Simulation summary

HSE predicts that Tl2CdO2 in I4/mmm has a formation energy of -0.43 eV per atom.
r2SCAN+rVV10 predicts that Li3AcBi2 in P-3m1 has a mean electron effective mass of 0.32 electron masses.
r²SCAN predicts that NaAgO2 in Cmcm has a formation energy of -0.74 eV per atom.
HSE gives ZnIn4SeS4 in R3m a calculated band gap of 0.69 eV.
r²SCAN predicts that LiGe2N3 in Cmc21 has a density of 4.86 g/cm³, an energy above competing phases of -133 meV/atom and a cohesive energy of 4.40 eV/atom.
GGA-PBE predicts that LiGeBr3 in R-3 has a volume of 28.3 Å³ per atom.
r²SCAN predicts that Nb5Co3B10 in C2/m has a net magnetic moment of 0.00 μB per atom.
r2SCAN, of the electrons alone, at long wavelengths predicts that NiAsP in Cc has a refractive index of 4.680 and a birefringence of 0.486.
r²SCAN predicts that LuTc2Si2 in I4/mmm has a calculated band gap of 0.00 eV.
PBE0 gives NaLiNb2O6 in R3 a net magnetic moment of 0.00 μB per atom.
r2SCAN with independent particles and HSE06's gap, at long wavelengths predicts that NaTi2(AsO4)3 in R-3c has a long-wave birefringence by independent particles of 0.001 and a long-wave refractive index by independent particles of 1.83.
r²SCAN gives K3(CO3)F in R3m a formation energy of -2.14 eV per atom.
r²SCAN predicts that NaLi4Sb in P6/mmm has a net magnetic moment of 0.00 μB per atom.
r²SCAN predicts that SrSiO2(OH)2 in Fdd2 has a density of 3.48 g/cm³, an energy above competing phases of 6 meV/atom and a cohesive energy of 5.25 eV/atom.
r²SCAN gives YTa3S6 in R32 a formation energy of -1.55 eV per atom.
HSE gives RbKPb2O3 in R32 a calculated least direct gap of 2.64 eV, a density of 5.78 g/cm³ and an energy above competing phases of 21 meV/atom.
r²SCAN gives Co3NiN in Pm-3m a net magnetic moment of 1.14 μB per atom.
linear response in r2SCAN gives cubic YSn3 an electron-phonon coupling λ of 1.30.
r2SCAN+rVV10 predicts that PdPtSi in I-4m2 has a density of 12.00 g/cm³, an energy above competing phases of 44 meV/atom, a cohesive energy of 5.83 eV/atom and a states at Fermi level of 0.31 per eV per atom.
optB86b-vdW predicts that Ge3As2Te6 in R-3m has a net magnetic moment of 0.00 μB per atom.
r2SCAN+rVV10 predicts that AuAlSi in F-43m has a formation energy of -0.11 eV per atom.
r²SCAN gives V3Sn in Cmcm a largest atomic moment of 1.34 μB, a magnetisation of 0.10 T, a size of the spin polarisation at Fermi level of 24 % and a lead of parallel spins over the best other order of -41 meV per magnetic atom.
r²SCAN gives CaIn2P2 in P63/mmc a hole mass in the heaviest direction of 0.78 mₑ, a holes' distance to the next band at their edge of 0.99 eV, an electrons' least distance to the next band, among the states near their edge of 0.16 eV, a holes' least distance to the next band, among the states near their edge of 0.89 eV and a mean mass of the heavier carrier of 0.29 mₑ.
r2SCAN+D4 gives GaGe3As in R-3m a calculated band gap of 0.51 eV.